First-principles data

r²SCAN predicts that T′-Nd2CuO4 (I4/mmm) has a mean on site force constant (Nd) of 225 N/m, a mean on site force constant (Cu) of 185 N/m and a mean on site force constant (O) of 150 N/m.
r²SCAN predicts that double perovskite NaNd2IrO6 has a mean on site force constant (Na) of 103 N/m, a mean on site force constant (Nd) of 183 N/m, a mean on site force constant (Ir) of 683 N/m and a mean on site force constant (O) of 183 N/m.
r²SCAN gives monoclinic SrBiO2(NO3) (Cm, monoclinic) a mean on site force constant (Sr) of 111 N/m, a mean on site force constant (Bi) of 265 N/m, a mean on site force constant (N) of 934 N/m and a mean on site force constant (O) of 287 N/m.
r2SCAN+rVV10 gives Cs2Mg(SCN)4·2H2O (C2/c) a mean on site force constant (Cs) of 32 N/m, a mean on site force constant (Mg) of 156 N/m, a mean on site force constant (C) of 761 N/m, a mean on site force constant (O) of 588 N/m, a mean on site force constant (N) of 609 N/m and a mean on site force constant (H) of 278 N/m.
r²SCAN gives tetragonal Hf4CoP (P4/mcc, tetragonal) a mean on site force constant (Hf) of 141 N/m, a mean on site force constant (Co) of 110 N/m and a mean on site force constant (P) of 128 N/m.
r²SCAN predicts that gupeiite (Fe3Si) has a mean on site force constant (Fe) of 187 N/m and a mean on site force constant (Si) of 126 N/m.
r2SCAN+U predicts that Li2NiO2 (Immm) has a mean on site force constant (Li) of 83 N/m, a mean on site force constant (Ni) of 354 N/m and a mean on site force constant (O) of 232 N/m.
r2SCAN+U predicts that tetragonal Ba2MnO4 (I4/mmm, tetragonal) has a mean on site force constant (Ba) of 131 N/m, a mean on site force constant (Mn) of 298 N/m and a mean on site force constant (O) of 132 N/m.
r2SCAN+rVV10 predicts that rhombohedral Mg3In2S6 (R3, rhombohedral) has a mean on site force constant (Mg) of 116 N/m, a mean on site force constant (In) of 164 N/m and a mean on site force constant (S) of 130 N/m.
r²SCAN predicts that rhombohedral LaInPO (R-3m, rhombohedral) has a mean on site force constant (La) of 168 N/m, a mean on site force constant (In) of 117 N/m, a mean on site force constant (P) of 131 N/m and a mean on site force constant (O) of 113 N/m.
r2SCAN+rVV10 predicts that tetragonal Cs4USe5 (I4, tetragonal) has a mean on site force constant (Cs) of 31 N/m, a mean on site force constant (U) of 290 N/m and a mean on site force constant (Se) of 76 N/m.
r2SCAN+U predicts that monoclinic Ba2Ni3O8 (C2/m, monoclinic) has a mean on site force constant (Ba) of 123 N/m, a mean on site force constant (Ni) of 503 N/m and a mean on site force constant (O) of 211 N/m.
r2SCAN+rVV10 predicts that monoclinic C3H5Cl3MnN2 (C2/c, monoclinic) has a mean on site force constant (Mn) of 86 N/m, a mean on site force constant (C) of 840 N/m, a mean on site force constant (N) of 892 N/m, a mean on site force constant (H) of 229 N/m and a mean on site force constant (Cl) of 60 N/m.
r²SCAN gives BaCaAlF7 (P2/c) a mean on site force constant (Ba) of 98 N/m, a mean on site force constant (Ca) of 149 N/m, a mean on site force constant (Al) of 405 N/m and a mean on site force constant (F) of 124 N/m.
r²SCAN gives rhombohedral AuScS2 (R-3m, rhombohedral) a mean on site force constant (Au) of 113 N/m, a mean on site force constant (Sc) of 134 N/m and a mean on site force constant (S) of 153 N/m.
r²SCAN predicts that GdBi2O4Cl (P4/mmm) has a mean on site force constant (Gd) of 194 N/m, a mean on site force constant (Bi) of 214 N/m, a mean on site force constant (O) of 153 N/m and a mean on site force constant (Cl) of 29 N/m.